Computed values

AlAsSe3 (#12), neutral v_{Se} (next to 3 Al), 30-atom cell by r²SCAN+D3(BJ) → average outward displacement of the defect's nearest neighbors 0.492 Å, largest displacement of a host atom 0.796 Å